When the Zn-Ga-Al compound ZnGa6Al (P4/mmm, #123) (P = 10 GPa) is calculated with LDA, the V/N is 15 Å³ per atom.
When the Co-Pt compound Co3Pt (I4/mmm, #139) (uniaxial [001] strain of -1.5%) is calculated with GGA-PBEsol, the lattice constant a is 3.627 Å, the unit-cell edge length c is 14.19 Å, the calculated density is 13.24 g/cm3, the avg. NN distance r_NN is 2.536 Å, the minimum distance from Co to its nearest neighbors is 2.535 Å and the largest Co–ligand distance in the first coordination shell is 2.565 Å.
When W3Se4 (P63/m) (on the lattice of Nb3Se4) is calculated with optB88-vdW (remark: doubtful: the average over energy may be far from the value at the Fermi level itself, and can even change the other way), the electronic density of states near the Fermi level (within about 0.4 eV) is 0.675 states/eV per atom.
When B2 IrAl (Pm-3m) is calculated with r²SCAN (remark: without LO-TO splitting), the top zone-centre optical mode is 297 cm^-1.